{"compound": "PdV2O6", "space_group": "C2/c", "system": "neutral O vacancy", "method": "DFT (r2SCAN)", "change of the net moment by a vacancy [μB]": 0.00}
{"compound": "zirconium tantalum carbide ZrTa₃C₄", "space_group": "Cmmm, #65", "system": "neutral carbon vacancy defect", "method": "DFT (r2SCAN)", "change of the net moment by a vacancy [μB]": 0.00}